Compound; Space group; System; Functional; Remark; Result
single Pt atom adsorbed on Mo(211); -; -; r²SCAN+rVV10; the slab's magnetism may be an artefact; "d(ad–Mo), shortest, most stable site 2.55 Å; h_ad at the global-minimum site (zero at the clean surface's outermost atom) 1.18 Å; Bader charge at the lowest-energy site -0.97 e; absolute value of the Hirshfeld-projected spin moment on the adatom, most stable site 0.00 μB"
amorphous In-Ga oxide (In:Ga = 1:2); -; "Ga atom (neighbours O at 1.79, 1.83 and 1.88 Å; H at 1.65 Å; nearest metal Ga at 2.96 Å; 1.65 Å from the defect) at an O vacancy holding two H (charge +2; as one H on metal and a hydroxyl; the missing O was bonded to 2 Ga; nearest metals Ga at 1.8 Å, Ga at 2.0 Å, Ga at 2.7 Å, In at 3.3 Å and In at 3.5 Å)"; LAK on r²SCAN geometries; "such values missed their lab check; a learned potential made the glass; the sign means little, as η is near 1"; "⁷¹Ga quadrupolar coupling constant C_Q 23.4 MHz; asymmetry parameter η of the electric field gradient tensor 0.97"
the reaction Ni(tmeda)Cl2* → Ni(tmeda)Cl* + Cl* on Ni/Si-terminated NiSi(111) precovered with 3.9 I per nm²; -; 1.54 nm² cell, tmeda: tetramethylethylenediamine; rev-vdW-DF2; this method missed its lab check on clean surfaces' barriers; forward barrier E_a,fwd, referenced to the adsorbed reactant 0.37 eV
amorphous gallium zinc oxide with an atomic Ga:Zn ratio of 5:1; -; "Ga atom (with a share of the trapped electrons; neighbours O at 1.84, 1.90 and 1.96 Å; nearest metal Ga at 2.39 Å; 1.56 Å from the defect) at an O vacancy (charge 0; the missing O was bonded to 3 Ga; nearest metals Ga at 1.5 Å, Ga at 1.6 Å, Ga at 2.8 Å, Ga at 3.1 Å and Ga at 3.7 Å)"; HSE06 ΔSCF on r²SCAN geometries; "not checked against measurements; a learned potential made the glass"; Ga 2p core-level binding energy shift relative to the Ga average in the defect-free film -0.19 eV
elementary step Mo(NH3)I2* → Mo(NH2)I2* + H* on β-Mo2N(001) (Mo/N termination); -; -; harmonic transition-state theory on optB88-vdW//rev-vdW-DF2; "the same calculation in rev-vdW-DF2 missed its lab check on barriers; the barrier may be too low, as DFT didn't follow the whole path"; "base-10 logarithm of the forward reaction rate constant in s⁻¹ at 200 °C 3.0; base-10 logarithm of the forward reaction rate constant in s⁻¹ at 300 °C 4.8; base-10 logarithm of the forward reaction rate constant in s⁻¹ at 400 °C 6.0"
amorphous indium zinc oxide with an atomic In:Zn ratio of 1:5; -; "O atom (bonded to 1 In and 3 Zn; to 2 In and 3 Zn without the defect; 2.66 Å from the defect) at an O vacancy holding one H (charge +1; as H on metal; the missing O was bonded to 4 Zn; nearest metals Zn at 1.9 Å, Zn at 1.9 Å, Zn at 2.1 Å, Zn at 2.6 Å and Zn at 3.2 Å)"; r²SCAN; "such values missed their lab check; a learned potential made the glass"; "¹⁷O quadrupole coupling constant (C_Q) 1.31 MHz; asymmetry parameter η of the electric field gradient tensor 0.84"
β-Si3N4(0001) with 6.0 NH2 and 6.0 NH per nm²; -; "band of the N-H stretch of weakly hydrogen-bonded NH bonded to two Si (mixed with the antisymmetric N-H stretch of weakly hydrogen-bonded NH2 bonded to Hf and Si; one mode per cell) at the reacting site after the step N-H* + Hf(NMe2)4 → N-Hf(NMe2)3* + HNMe2, 1.5 nm² cell"; r²SCAN+rVV10; the product may have lower forms; "average length of the stretching bonds 1.012 Å; Cartesian force constant of the bonded pair projected onto the bond axis 41.2 eV/Å²; contribution of the assigned motion to the band 80 %; hydrogen-bonding distance r(H···N) 2.23 Å"
clean (111) surface of iridium; -; O atom (bonded to C and Ti) of intact adsorbed Ti(OiPr)4, surface coverage 0.63 nm⁻²; r²SCAN ΔSCF on r²SCAN+rVV10 geometries; "its lab check passed, but had no case like this; a charge-transfer final state, so the main line may lie higher"; O 1s core-level binding energy (CLBE, Fermi-level reference, aligned to one measured peak) 531.36 eV
freestanding (100)-oriented film of GeO2 in the α-PbO2 structure (Pbcn, 6 cation layers thick); -; indices for (a, b, c) = (4.3, 5.3, 4.8) Å, 1 HF(ads) per 25 Å² on each side; r²SCAN+rVV10; "not checked against measurements; sensitive to the arrangement of H; the k-mesh can miss a band edge"; "ionization energy averaged over both surfaces 8.89 eV; electron affinity E_vac − E_C (avg. of both sides) 5.94 eV; calculated bandgap energy (counting any surface states) 3.0 eV"
α-cristobalite SiO2(101) with 4.9 single silanols per nm²; -; band of the antisymmetric N-C stretch of CH3 bonded to N (3 modes per cell) at the reacting site after the step La-O-H* + Hf(NMe2)4 → La-O-Hf(NMe2)3* + HNMe2 (earlier: LaCp3 binds at O-H and loses Cp as CpH, then H2O replaces the grafted group's Cp with OH, releasing CpH (twice)), 1.6 nm² cell; GGA-PBEsol; "such values missed their lab check in r2SCAN+rVV10; another conformer than in r2SCAN+rVV10; other bonds also changed, which the equation doesn't show; the product may have lower forms"; intensity-weighted mean harmonic frequency 1169 cm-1
interstitial oxygen close to the interface of m-HfO2(001) with amorphous SiO2; -; 5.1 Å into the monoclinic HfO2 from interface 2, bonded to 3 Hf + 1 O at charge +2, bonded to 3 Hf at charge -2, Fermi level at the VBM of monoclinic HfO2, against O2 molecules; HSE; "one site in one model; not converged with the cell's size; not checked against measurements"; formation energy of the +2 charge state -0.56 eV
InSb; -; K_In; r²SCAN+rVV10; -; "d_NN(K–Sb) at q = 0 3.19 Å; off-center distance of the K dopant, charge state 0 1.64 Å"
adsorbed H atom on Al/Ir-terminated IrAl(110) in the presence of preadsorbed Ir (15.6 atoms nm⁻²); -; slab area 1.02 × 10⁻¹⁴ cm² per cell; optB88-vdW//rev-vdW-DF2; the same calculation in rev-vdW-DF2 missed its lab check on clean surfaces; "reaction energy of formation from gaseous H2 -0.62 eV; adsorption energy penalty vs. the clean surface (positive = weaker binding) -0.05 eV"
B-N bond hydrolysis of B(NH2)2-NHB(NH2)2 (BN cluster model) in water with H3PO4 assistance; -; 3 additional explicit water molecules, 1 M etchant, associative mechanism; LC-ωPBE-D3(BJ)/SMD//B3LYP-D4; "this method missed its lab check; the change with temperature is unreliable; probably overstates the barrier, as another protonated group would leave first"; "base-10 logarithm of the per-bond Eyring rate in s⁻¹ at 80 °C and an etchant concentration of 1 mol L⁻¹ 3.5; base-10 logarithm of the per-bond Eyring rate in s⁻¹ at 160 °C and an etchant concentration of 1 mol L⁻¹ 5.2"
sapphire (Al2O3); -; N_O-Cu_i associate, charge -1, spin 1/2, about C1 symmetry, nucleus: O with 4 Al at 1.85 to 2.00 Å, 1.9 Å from the atom with the most spin; HSE; this charge is never the stable one; p-projected spin magnetization within the atom's PAW sphere 0.009 electrons
wurtzite AlN; P63mc; Be on Al's site next to Hf on Al's site, in its lowest form at each charge; r²SCAN; "its two charges lie on unlike sites or axes; one charge would lose its carrier to a band; not checked against measurements"; "trap level E_t − E_v (+/0) -0.01 eV; pressure coefficient of ε(+1/0) − E_V -19 meV/GPa; pressure coefficient of E_C − ε(+1/0) 61 meV/GPa"
amorphous In-Ga-Zn oxide (In:Ga:Zn = 2:3:1); -; 36 Ga atoms, defect-free, quenched sample 6; r²SCAN; "not checked against measurements; a learned potential made the glass"; "initial-state ΔBE(Ga 1s), avg. of the 23 atoms bonded to 4 O vs. avg. of all Ga 0.08 eV; initial-state ΔBE(Ga 1s), avg. of the 13 atoms bonded to 5 O vs. avg. of all Ga -0.13 eV"
hexagonal La2O3; -; Co_La, spin magnetic moments of 6 and 5 μB in charge states +2 and +1, respectively; DD-r²SCAN; "the same atoms are lower as another defect; the spin is unsure"; "mass-weighted atomic displacement between the relaxed +2 and +1 charge states 3.65 amu^½ Å; largest shift in atomic position between the relaxed +2 and +1 charge states 0.25 Å"
[Cr(C4H3O6)(H2O)3](aq); -; "octahedral, quartet, ligand bound by 1 alcohol O and 2 carboxyl O, protonated at alcohol O; ligand, in any protonation state: L-tartrate"; B3LYP-D4/C-PCM with no outer waters; -; "O–H distance for the bond involving the most positive hydrogen atom 0.973 Å; ZPE 409.5 kJ mol⁻¹; number of atoms coordinated to Cr 6"
excess oxygen atom in a-Ti60Ni40; -; single cell, most stable site, Ti neighbors at 2.09, 2.09, 2.12, 2.13, 2.14, 2.17 Å; r²SCAN; a learned potential made the glass; "lowest of the three O vibrational frequencies with host atoms fixed 381 cm-1; middle of the three O normal-mode frequencies in a rigid host 407 cm-1; highest of the three O vibrational frequencies with host atoms fixed 440 cm-1"
C2H4 adsorbed on germanium (100)-(2×1) with one OH and one H on every dimer, the OH groups lined up on the same side of the row; -; intact molecule, surface coverage 0.78 nm^-2; RPBE-D3//r²SCAN+rVV10; "not checked against measurements; at best metastable, as a reacted form is lower in r2SCAN+rVV10"; E_slab+ads − E_slab − E_ads,free -0.32 eV
GaAs; -; He_i, most stable configuration on the diffusion path; HSE; the same calculation in r2SCAN missed its lab check; isotropic elastic dipole in charge state 0 (positive for lattice expansion) 1.9 eV
N on O's site near the interface of Al2O3 on GaN(0001); -; 1.8 Å into the amorphous Al2O3 from interface 2, the N face, (000-1), of GaN against Al2O3, at a site bonded to 3 Al; HSE; "one site in one model; this method missed its lab check"; isotropic N-14 hyperfine coupling constant of the atom with the largest spin density, charge state 0 24.5 MHz
m-HfO2; -; La_Hf-Cu_i associate, overall spin moment 0 μB when the defect charge is 0, 1 μB when it is -1, metastable arrangement when it is 0; HSE; "one charge is never the lowest (negative U); such values missed their lab check"; "E(q = 0, R_eq of q = -1) − E(q = 0, R_eq of q = 0) 1.27 eV; Huang–Rhys factor in charge state 0, starting from the geometry of charge state -1 33; ħω_eff, charge state q = 0, along the 0/-1 configuration coordinate 33 meV; ħω_eff, charge state q = -1, along the 0/-1 configuration coordinate 30 meV"